* K₄Pb₂Bi₃Sb (No. 8): optB86b-vdW (remark: doubtful: it includes the strain energy of another functional's geometry) formation energy referenced to the Ibam phases of K₂PbSb₂ and K₂PbBi₂ 0.468 meV atom⁻¹